{"formula": "Hf2Ti5N7", "sg": "C2/m", "case": "C2/m order with 43% unlike pairs", "xc": "WC", "remark": "doubtful: it includes the strain energy of another functional's geometry", "energy of formation [eV/atom]": -1.9}